Calculated properties

monoclinic HfO2 in P21/c, Tc on Hf's site, charge +2, spin 1/2, about C1 symmetry, nucleus: Tc with 7 O at 1.82 to 2.27 Å, part of the defect and with the most spin / r²SCAN on HSE06 geometries (remark: transition-metal guests' couplings missed their lab check; the orbital term is left out, and may be large) / isotropic hyperfine coupling constant a<sub>iso</sub> of ⁹⁹Tc: -303 MHz / ⁹⁹Tc dipolar hyperfine constant b (A∥ = a + 2b): 125 MHz
tetragonal SrTiO3 in I4/mcm, Tc on Ti's site, charge -1, spin 1, about C2h symmetry, nucleus: Tc with 6 O at 1.98 to 2.02 Å, part of the defect and with the most spin / DFT-HSE06 (remark: transition-metal guests' couplings missed their lab check; some of the distortion may be the host's own; the orbital term is left out, and may be large) / isotropic hyperfine coupling constant a<sub>iso</sub> of ⁹⁹Tc: -383 MHz / ⁹⁹Tc dipolar hyperfine constant b (A∥ = a + 2b): 43.7 MHz